rev-vdW-DF2 predicts that Ni(PF₃)₄ on Al/Ni-terminated NiAl(110) with 12.2 preadsorbed Al atoms/nm² (1.64 nm² cell) has a longest Ni-P bond length within the adsorbate of 2.10 Å and a F-P bond length within the adsorbate of 1.58 Å.